DFT-r2SCAN gives Cs4Y2O6 (No. 12) a hole mass (at 5° from [10−1]) of 0.84 m_e, a hole mass (along [101]) of 4.5 m_e and a hole mass (along b) of 36 m_e.